First-principles data

* pristine TiN(100), reaction Mo(PhEt)2 → C16H19Mo* + H* (by C-H scission, on the surface's metal atoms; Mo(PhEt)2 = bis(ethylbenzene)molybdenum) at a full inhibitor layer of 3-hexyne (bound by hexyne → C6H9* + ½ H2; 2.8 per nm²), less one molecule per cell,, surface cell area 1.78 nm², p = 10 Pa: transition-state theory on rev-vdW-DF2//r²SCAN+rVV10 (remark: not checked against measurements; an unconfirmed saddle; with estimated vibrations) Arrhenius activation energy of the surface reaction starting from the adsorbed state at 250 °C 1.34 eV, log10 k_fwd (k_fwd in s⁻¹, adsorbed reactant) at 250 °C -0.1
* amorphous Si3N4 with 4.3 NH2 and 4.3 NH per nm², reaction N-H* + Hf(NMe2)4 → N-Hf(NMe2)3* + HNMe2 (Hf(NMe2)4 = tetrakis(dimethylamido)hafnium) at a full inhibitor layer of 1,2,4-triazole (bound by triazole + NH2* → C2H2N3* + NH3; 3.4 per nm²), less one molecule per cell,, 1.16 nm² cell, gas at 10 Pa: transition-state theory on r²SCAN+rVV10 (remark: not checked against measurements; its edge-sharing tetrahedra may be unusually reactive; one patch of a glass that a learned potential made; the slab has a lower form; with estimated vibrations) Arrhenius activation energy of the surface reaction starting from the adsorbed state at 250 °C 1.21 eV, log10 of the forward prefactor in s⁻¹ at 250 °C, with the adsorbed state as the initial state 13.1, log10 k_fwd (k_fwd in s⁻¹, adsorbed reactant) at 250 °C 1.5, log10 of the reactive sticking coefficient at 250 °C -8.9
* clean ruthenium (0001) surface, reaction SiH3(NiPr2) → SiH2(NiPr2)* + H* (SiH3(NiPr2) = (diisopropylamino)silane) at a full inhibitor layer of butanethiol (bound by BuSH → C4H9S* + ½ H2; 5.7 per nm²), less one molecule per cell,, surface cell area 1.57 nm², p = 10 Pa: transition-state theory on rev-vdW-DF2//r²SCAN+rVV10 (remark: not checked against measurements; from a constrained structure, not a true saddle; the top may be a constrained point on the way into the layer; with estimated vibrations) Arrhenius activation energy of the surface reaction starting from the adsorbed state at 250 °C 1.06 eV, log10 k_fwd (k_fwd in s⁻¹, adsorbed reactant) at 250 °C 1.8, log10 of the reactive sticking coefficient at 250 °C -12.0
* amorphous Al2O3 with 7.2 OH per nm², reaction O-H* + MoO2Cl2 → O-MoO2Cl* + HCl at a full inhibitor layer of 1,2,4-triazole (bound by triazole + OH* → C2H2N3* + H2O; 2.7 per nm²), less one molecule per cell,, 1.11 nm² cell, gas at 10 Pa: transition-state theory on r²SCAN+rVV10 (remark: not checked against measurements; one patch of a glass that a learned potential made; the slab has a lower form; with estimated vibrations) Arrhenius activation energy of the surface reaction starting from the adsorbed state at 400 °C 0.67 eV, log10 of the forward prefactor in s⁻¹ at 400 °C, with the adsorbed state as the initial state 13.2, log10 k_fwd (k_fwd in s⁻¹, adsorbed reactant) at 400 °C 8.2, log10 of the reactive sticking coefficient at 400 °C 0.0
* amorphous HfO2 with 6.7×10¹⁴ OH/cm², reaction O-H* + HfCp(NMe2)3 → O-Hf(C5H5)(NMe2)2* + HNMe2 (HfCp(NMe2)3 = (cyclopentadienyl)tris(dimethylamido)hafnium) at a full inhibitor layer of 1,3-dimethylimidazol-2-ylidene (bound by IMe + H* → C5H9N2*; 0.8 per nm²), surface cell area 1.19 nm², p = 10 Pa: transition-state theory on optB88-vdW//r²SCAN+rVV10 (remark: not checked against measurements; from a constrained structure, not a true saddle; one patch of a glass that a learned potential made; the rate leaves out the wait in a deeper state, so may be far too fast; the top may be a constrained point on the way into the layer; with estimated vibrations) Arrhenius activation energy of the surface reaction starting from the adsorbed state at 250 °C 0.36 eV, log10 k_fwd (k_fwd in s⁻¹, adsorbed reactant) at 250 °C 9.6, lg(k_rev/s⁻¹), T = 250 °C 0.0, log10 of the reactive sticking coefficient at 250 °C -1.8
* W native oxide, modeled as a-WO3 with 4.1 OH/nm², reaction O-H* + Ru(EtCp)(NC4H4) → O-Ru(EtCp)* + pyrrole (Ru(EtCp)(NC4H4) = (ethylcyclopentadienyl)(pyrrolyl)ruthenium), surface cell area 1.46 nm², p = 10 Pa: transition-state theory on optB88-vdW//r²SCAN+rVV10 (remark: r2SCAN+rVV10 missed its lab check on sticking probabilities; one patch of a glass that a learned potential made) Arrhenius activation energy of the surface reaction starting from the adsorbed state at 250 °C 0.42 eV, log10 k_fwd (k_fwd in s⁻¹, adsorbed reactant) at 250 °C 9.1, lg(k_rev/s⁻¹), T = 250 °C 10.9, log10 of the reactive sticking coefficient at 250 °C 0.0
* clean tungsten (110) surface, reaction [C4H10O3Si]H* + HfCl4 → [C4H10O3Si]HfCl3* + HCl at a full inhibitor layer of butyltrihydroxysilane (bound by Si(nBu)(OH)3 → SiC4H11O3* + ½ H2; 5.4 per nm²), less one molecule per cell,, surface cell area 1.48 nm², p = 10 Pa: transition-state theory on optB88-vdW//r²SCAN+rVV10 (remark: not checked against measurements; from a constrained structure, not a true saddle; the reference layer relaxed to a lower form; with estimated vibrations) Arrhenius activation energy of the surface reaction starting from the adsorbed state at 250 °C 0.61 eV, log10 k_fwd (k_fwd in s⁻¹, adsorbed reactant) at 250 °C 5.4, log10 of the reactive sticking coefficient at 250 °C -6.9
* amorphous SiO2 with 4.1 OH per nm², reaction O-H* + Hf(MeCp)2Me(OMe) → O-Hf(MeCp)2(OMe)* + CH4 (Hf(MeCp)2Me(OMe) = methoxo(methyl)bis(methylcyclopentadienyl)hafnium) at a full inhibitor layer of acetic acid (bound by AcOH + OH* → C2H3O2* + H2O; 3.4 per nm²), less one molecule per cell,, 1.45 nm² cell, gas at 10 Pa: transition-state theory on r²SCAN+rVV10 (remark: not checked against measurements; one patch of a glass that a learned potential made; the slab has a lower form; with estimated vibrations) Arrhenius activation energy of the surface reaction starting from the adsorbed state at 250 °C 1.03 eV, log10 of the forward prefactor in s⁻¹ at 250 °C, with the adsorbed state as the initial state 13.0, log10 k_fwd (k_fwd in s⁻¹, adsorbed reactant) at 250 °C 3.0, lg(k_rev/s⁻¹), T = 250 °C -7.2, log10 of the reactive sticking coefficient at 250 °C -6.5
* clean platinum (111) surface, reaction HfCl4 → HfCl3* + Cl* at a full inhibitor layer of aniline (bound by aniline → aniline*; 1.8 per nm²), surface cell area 1.67 nm², p = 10 Pa: transition-state theory on rev-vdW-DF2//r²SCAN+rVV10 (remark: not checked against measurements; from a constrained structure, not a true saddle; the top may be a constrained point on the way into the layer; with estimated vibrations) Arrhenius activation energy of the surface reaction starting from the adsorbed state at 250 °C 0.43 eV, log10 k_fwd (k_fwd in s⁻¹, adsorbed reactant) at 250 °C 9.3, lg(k_rev/s⁻¹), T = 250 °C 4.7, base-10 logarithm of the per-site forward rate in s⁻¹ at 250 °C, assuming no reverse reaction 4.1
* clean copper (111) surface, reaction Ru(EtCp)2 → C14H17Ru* + H* (by C-H scission; Ru(EtCp)2 = bis(ethylcyclopentadienyl)ruthenium) at a full inhibitor layer of butylamine (bound by BuNH2 → C4H10N* + ½ H2; 6.1 per nm²), surface cell area 1.48 nm², p = 10 Pa: transition-state theory on rev-vdW-DF2//r²SCAN+rVV10 (remark: not checked against measurements; a surface atom is drawn up, over an unknown barrier; an inhibitor lifts off the surface, over an unknown barrier; from a constrained structure, not a true saddle; includes a rearrangement of the surface; with estimated vibrations) Arrhenius activation energy of the surface reaction starting from the adsorbed state at 250 °C 2.76 eV, log10 k_fwd (k_fwd in s⁻¹, adsorbed reactant) at 250 °C -12.7, log10 of the reactive sticking coefficient at 250 °C -28.6
* buckled-dimer p(2×2) phase of the clean Si0.5Ge0.5 (100) face, reaction GeH4 → GeH3* + H*, surface cell area 1.22 nm², p = 10 Pa: transition-state theory on rev-vdW-DF2//r²SCAN+rVV10 (remark: this method missed its lab check on sticking probabilities; a lower path may exist; one random arrangement of the alloy) Arrhenius activation energy of the surface reaction starting from the adsorbed state at 250 °C 0.35 eV, log10 k_fwd (k_fwd in s⁻¹, adsorbed reactant) at 250 °C 9.0, lg(k_rev/s⁻¹), T = 250 °C -1.7, base-10 logarithm of the per-site forward rate in s⁻¹ at 250 °C, assuming no reverse reaction 1.3
* hydroxylated monoclinic ZrO2(-111), with 4.5 bridging OH per nm², reaction O-H* + HfCpCl3 → O-HfCl3* + CpH (HfCpCl3 = trichloro(cyclopentadienyl)hafnium), 1.33 nm² cell, gas at 10 Pa: transition-state theory on HSE06-D3(BJ)//r²SCAN+rVV10 (remark: r2SCAN+rVV10 missed its lab check on sticking probabilities; a higher saddle may lie on the way; includes a rearrangement of the surface) Arrhenius activation energy of the surface reaction starting from the adsorbed state at 250 °C 0.99 eV, log10 k_fwd (k_fwd in s⁻¹, adsorbed reactant) at 250 °C 4.0
* amorphous Ta2O5 with 4.7×10¹⁴ OH/cm², reaction O-H* + HfCl4 → O-HfCl3* + HCl, surface cell area 1.27 nm², p = 10 Pa: transition-state theory on HSE06-D3(BJ)//r²SCAN+rVV10 (remark: r2SCAN+rVV10 missed its lab check on sticking probabilities; a lower path may exist; one patch of a glass that a learned potential made; the slab has a lower form; with estimated vibrations) Arrhenius activation energy of the surface reaction starting from the adsorbed state at 250 °C 0.65 eV, log10 k_fwd (k_fwd in s⁻¹, adsorbed reactant) at 250 °C 7.3, lg(k_rev/s⁻¹), T = 250 °C 8.3, log10 of the reactive sticking coefficient at 250 °C 0.0
* AlN(0001) with 0.75 ML NH2 + 0.25 ML NH3 on the surface Al atoms, reaction N-H* + MoCl5 → N-MoCl4* + HCl, surface cell area 1.00 nm², p = 10 Pa: transition-state theory on r²SCAN+rVV10 (remark: this method missed its lab check on sticking probabilities; a lower path may exist; a proton moves first, over the path's highest saddle; includes a surface proton's move; other bonds change too; the polar slab has an unscreened field) Arrhenius activation energy of the surface reaction starting from the adsorbed state at 250 °C 0.56 eV, log10 of the forward prefactor in s⁻¹ at 250 °C, with the adsorbed state as the initial state 13.6, log10 k_fwd (k_fwd in s⁻¹, adsorbed reactant) at 250 °C 8.2
* a-Si2N2O with mixed termination (1.7 NH2 + 3.4 OH + 3.4 NH per nm²), reaction O-H* + Ru(tmm)(CO)3 → O-Ru(CO)3(tmm·H)* (Ru(tmm)(CO)3 = tricarbonyl(trimethylenemethane)ruthenium), surface cell area 1.18 nm², p = 10 Pa: transition-state theory on rev-vdW-DF2//r²SCAN+rVV10 (remark: this method missed its lab check on sticking probabilities; its edge-sharing tetrahedra may be unusually reactive; one patch of a glass that a learned potential made; the slab has a lower form) Arrhenius activation energy of the surface reaction starting from the adsorbed state at 250 °C 1.00 eV, log10 k_fwd (k_fwd in s⁻¹, adsorbed reactant) at 250 °C 2.9, lg(k_rev/s⁻¹), T = 250 °C 6.3, base-10 logarithm of the per-site forward rate in s⁻¹ at 250 °C, assuming no reverse reaction -5.1
* clean cobalt (0001) surface, reaction HfCl4 → HfCl3* + Cl* at a full inhibitor layer of butanethiol (bound by BuSH → C4H9S* + ½ H2; 6.1 per nm²), less one molecule per cell,, surface cell area 1.47 nm², p = 10 Pa: transition-state theory on r²SCAN+rVV10 (remark: not checked against measurements; from a constrained structure, not a true saddle; the top may be a constrained point on the way into the layer; with estimated vibrations) Arrhenius activation energy of the surface reaction starting from the adsorbed state at 250 °C 0.90 eV, log10 of the forward prefactor in s⁻¹ at 250 °C, with the adsorbed state as the initial state 12.1, log10 k_fwd (k_fwd in s⁻¹, adsorbed reactant) at 250 °C 3.4, lg(k_rev/s⁻¹), T = 250 °C 2.2, base-10 logarithm of the per-site forward rate in s⁻¹ at 250 °C, assuming no reverse reaction -5.8